According to MGGAC, ScAsS3Se [P1, triclinic] (in the unit cell of GaAsS3Se) has a calculated Eg (direct) of 2.027 eV.